{"compound": "ZrCo3Ge3", "space_group": "Fmm2", "system": "no spin", "method": "r²SCAN", "formation energy [eV per atom]": -0.26}
{"compound": "Sr2YBiSe5", "space_group": "P4/mmm", "method": "r²SCAN", "formation energy [eV per atom]": -1.54}